Computed values

Formula & Symmetry & Case & Functional & Remark & Result \\
\hline
GaP & F-43m & S on P's site at the intrinsic stacking fault on (111), charge +1 & HSE06 on r2SCAN geometries (VASP) & not checked against measurements; uncertain by about 0.005 eV from the potential step across the fault & segregation energy (on the site nearest the fault plane, negative if bound, from the side of the polar fault on which the guest's energy is lower) -0.011 eV \\
non-crystalline In-Zn oxide of metal composition In:Zn = 1:1 & - & metal with a share of the trapped electrons at interstitial H (charge -1; with two electrons trapped on metals) & DFT-r2SCAN & such values missed their lab check, which had only other elements; a learned potential made the glass; most sites may ionize in a larger cell; some sites aren't minima in HSE06; most sites include a lasting rearrangement of the glass; most sites are probably less stable than at charge +1 & size of the quadrupole coupling C_Q of ¹¹⁵In (mean over the 5 sites where it's bonded to 5 O) 210 MHz \\
one Ti atom filling a single Si vacancy 3.3 Å beneath the Ni/Si-terminated (010) facet of NiSi & - & axis convention b < a < c & r2SCAN+rVV10 on rescaled rev-vdW-DF2 geometries & the same calculation in rev-vdW-DF2 missed its lab check on pure metals & substitution energy (Ti taken from solid Ti, Si returned to solid Si) 0.43 eV; segregation energy (from the like site 5.0 Å deep, negative if this site is favored) -0.31 eV \\
isolated neutral Ag–Tl atom pair & - & lowest state identified, atoms colliding head-on, vs. initial relative kinetic energy & scalar-relativistic ωB97M-V & not checked against measurements; lacks spin-orbit coupling, which matters here & distance of closest approach (at 1 eV) 2.110 Å; distance of closest approach (at 3 eV) 1.995 Å; distance of closest approach (at 10 eV) 1.791 Å; distance of closest approach (at 30 eV) 1.558 Å; distance of closest approach (at 100 eV) 1.276 Å \\
H-terminated Ge(100)-(2×1) (one H per dimer atom) & - & band of the rock of CH3 bonded to N (mixed with the antisymmetric N-C stretch of CH3 bonded to N; the 3rd highest in wavenumber of 3 such; one mode per cell) at the reacting site after the step Ge-H* + SiMe3(NMe2) → Ge-NMe2* + SiHMe3, A$_{cell}$ = 1.3 nm² & DFT-PBEsol & the product may have lower forms & harmonic wavenumber 1029 cm-1 \\
gaseous SiCl(CO) & - & name: carbonylchlorosilicon & ωB97M-V//ωB97X-D3(BJ) & not checked against measurements & adiabatic electron affinity 1.60 eV \\
transition state of the gas-phase oxidative addition Ru(C2H5)Cp(CO) + NH3 → RuH(C2H5)(NH2)Cp(CO) & - & singlet PES & ωB97X-D3(BJ) & - & magnitude of the imaginary frequency 914 cm-1; total Hirshfeld charge on the first reactant's atoms 0.14 e \\
hcp Ru(0001) / one sheet of 2H-MoS2 / hcp Ru(0001) junction & - & ordered from the bottom up, 4:3:4 surface-cell coincidence, maximum strain 1%, close-packed rows of each crystal rotated from the preceding one's by 30° then 30°, zigzag rows for the 2D layer & PBEsol + Landauer transport & the same calculation in r2SCAN missed its lab check on sharp joins of pure metals; an idealized interface & specific resistance 1.88 fΩ m²; mean electron reflection probability 75.9 %; Landauer conductance per area 0.4038 ×10¹⁵ S/m² \\
anatase TiO2 & I41/amd & Gd on Ti's site, with the pure elements as reservoirs & r2SCAN with HSE06 band edges & the guest's 4f shell is frozen; not checked against measurements & formation energy with Fermi level in mid gap 2.11 eV; most stable charge with Fermi level in mid gap -1 e \\
otherwise H-terminated Si(001)-(2×1) & - & reaction GeH3* + H* → GeH2* + H2(g) (elimination from an adsorbed fragment; the group's H leaves with the other site's H) at neighbouring atoms of two dimers in one row (Si-GeH3 and Si-H), lateral cell area of 2.36 nm² & HSE06-D3(BJ)//r2SCAN+rVV10 & not checked against measurements & activation barrier 2.84 eV; reverse barrier (from the adsorbed products) 1.76 eV \\
amorphous In-Ga-Zn oxide (In:Ga:Zn = 1:1:2) & - & Ga atom (bonded to 4 O; 3.88 Å from the defect) at an O vacancy (charge +2; the missing O was bonded to 1 In, 1 Ga and 2 Zn; nearest metals Zn at 1.7 Å, In at 2.3 Å, Ga at 2.5 Å, Zn at 3.1 Å and Zn at 3.3 Å) & DFT-r2SCAN & such values missed their lab check; a learned potential made the glass; includes a lasting rearrangement of the glass & quadrupole coupling C_Q of ⁷¹Ga -11.5 MHz; field-gradient asymmetry η 0.66 \\
Pt_5 cluster on the clean m-HfO$_2$(-111) surface & - & not reacted with the substrate & r2SCAN+rVV10 & this method missed its lab check; the flat form isn't level & energy of the heaped or upright form less the flat-lying form -0.65 eV \\
dissociation of adsorbed CHNH into HCN* and H* on Si-terminated NbSi$_2$(10-12) & - & - & r2SCAN+rVV10//rev-vdW-DF2 & not checked against measurements & reaction energy (each species adsorbed separately) -0.35 eV \\
gas-phase electron-impact dissociative ionization e + W(CO)$_4$(NH$_3$) → W(CO)$_4$⁺ + NH$_3$ + 2e & - & - & B2GP-PLYP-D3(BJ)//ωB97X-D3(BJ) & not checked against measurements & thermochemical threshold energy at 0 K 9.92 eV \\
HCl adsorbed on a fluorinated α-Al$_2$O$_3$(0001) surface bearing 5.1 terminal F/nm² and 5.1 bridging F/nm² & - & coverage 0.73 × 10¹⁴ cm⁻², molecular state & r2SCAN+rVV10 & - & net Bader charge on the adsorbate 0.00 e; vacuum level shift on adsorption -0.52 eV \\
isolated neutral Sn–Pt atom pair & - & lowest state found, V(r)/(Z_1Z_2e²/4πε_0r) & scalar-relativistic r2SCAN & not checked against measurements; lacks spin-orbit coupling, which matters here & screening function (1.1 Å apart) 0.00392; screening function (1.2 Å apart) 0.00275; screening function (1.3 Å apart) 0.00192; screening function (1.4 Å apart) 0.00130; screening function (1.5 Å apart) 0.000849; screening function (1.6 Å apart) 0.000519 \\
Ru(C6H6)(chd) adsorbed on Ru(0001) & - & chd: 1,3-cyclohexadiene & r2SCAN+rVV10//rev-vdW-DF2 & the same calculation in rev-vdW-DF2 missed its lab check & adsorption energy (negative if bound) -2.15 eV; formation energy (against Ru(s), CH4(g) and H2(g)) 13.27 eV \\
clean Si(001)-2×1 & - & reaction PH3(g) → PH2* + H* (dissociative adsorption; PH2 goes to the Si atom and H to the P atom) at the two atoms of one dimer (bare Si and bare P), 2.36 nm² cell & transition-state theory on r2SCAN+rVV10 & this method missed its lab check on barriers; a lower path may exist; the adsorbed state is at another site & log10 of the rate constant of crossing the barrier in s⁻¹ (from the adsorbed state, 400 °C) 5.0; log10 of the rate constant of crossing the barrier in s⁻¹ (from the adsorbed state, 600 °C) 6.8; log10 of the rate constant of crossing the barrier in s⁻¹ (from the adsorbed state, 800 °C) 7.9; log10 of the rate constant of crossing the barrier in s⁻¹ (from the adsorbed state, 1000 °C) 8.6 \\
hydroxylated bixbyite In$_2$O$_3$ (111) slab, 3.4 bridging OH per nm², 2.3 OH per nm² replaced by F & - & A = 1.78 nm² per surface cell & RPBE//r2SCAN+rVV10 & - & shift of the vacuum level from the unmodified surface (against the potential deep in the slab) 0.98 eV \\
the gas-phase reaction Pt(C5Me5)2 → Pt(C5Me5) + C5Me5 & - & - & a collision-limit estimate on PBE0-D3(BJ) & not checked against measurements & log10 of an upper bound on the high-pressure rate constant in s⁻¹ (200 °C) -13.2; log10 of an upper bound on the high-pressure rate constant in s⁻¹ (300 °C) -7.1; log10 of an upper bound on the high-pressure rate constant in s⁻¹ (400 °C) -2.8 \\
w-GaN:Lu with Lu at 16.7% of cation sites & - & (0001) film, equibiaxial strain +1%, one SQS realization (Ga$_{40}$Lu$_8$N$_{48}$), lowest unconstrained path found for polarization switching in 48 f.u. & DFT (LDA) & not checked against measurements & switching barrier 95.6 meV per formula unit \\
quartz (silicon(IV) oxide) & P3$_2$21 & defect pair of a C-for-Si substitution and an As-for-Si substitution (CSi–AsSi), charge 0, spin 1/2, about C1 symmetry, nucleus: O with 1 Si at 1.62 Å and 1 As at 1.81 Å, 1.81 Å from the atom with the most spin & r2SCAN on HSE06 geometries & this charge is never the stable one; in a test radical the isotropic part was over 25% off the all-electron value & isotropic ¹⁷O hyperfine coupling a -126 MHz; axial ¹⁷O hyperfine coupling b (A∥ = a + 2b) -35.8 MHz \\
2H-WS$_2$ (P63/mmc) doped on the S site to Cl/(Cl + S) = 6.25% (2.3×10²¹ cm⁻³) & - & bulk layered compound, periodic impurities in the neutral charge state, lattice vectors from r2SCAN+rVV10 before doping, SOC off & r2SCAN on r2SCAN+rVV10 geometries & not checked against measurements & energy of the conduction valley at 0.25 of the way from K to H relative to the band edge (undoped host) 0.168 eV; change on doping in the energy of the conduction valley at 0.25 of the way from K to H relative to the band edge 0.199 eV \\
the gas-phase dissociative electron attachment e⁻ + BFI2 → BFI⁻ + I & - & - & CCSD(T)//ωB97X-D3(BJ) & not checked against measurements & thermochemical threshold energy at 0 K 1.26 eV \\